| Compound | Space group | System | Method | Atomic volume [Å³ per atom] |
|---|---|---|---|---|
| PdLa₂Sb₂ | P6₃/mmc, no. 194 | at 1.5 GPa | PBEsol | 28 |
| AlPd₂Y | P6₃/mmc, no. 194 | - | PET-OMAD-S (machine-learned potential) | 18 |
| Cr₂VTa₅ | I4/mmm, no. 139 | +3% biaxial strain in the (110) plane | r²SCAN | 16 |
| Ti₃ScN₄ | P6₃/mmc, no. 194 | - | GFN1-xTB (tight binding) | 10 |
| B5P2AsSb2 | C2 | - | MACE-MPA-0 (machine-learned potential) | 15 |
| Pb₂RuCaO₆ | R3̄, no. 148 | +3% uniaxial strain along [1-100] | PBEsol | 14 |
| SnGe₄Se₃Te₂ | I4mm, no. 107 | - | MACE-MPA-0 (machine-learned potential) | 26 |
| SnCoCuSe₄ | Imma, no. 74 | - | r²SCAN | 21 |